Simulation summary

| crystal | symmetry | case | theory | Sn Mössbauer isomer shift with respect to CaSnO3 or SnO2 [mm/s] | nuclear quadrupole splitting of Sn [mm/s] | electric field gradient V_zz at Sn [×10²¹ V/m²] | η of the EFG at Sn |
|---|---|---|---|---|---|---|---|
| ordered Ta2.5Nb0.5Sn | P-4m2 | Mössbauer hyperfine parameters of 119Sn | r2SCAN | 1.27 | 0.09 | -1.04 | 0.09 |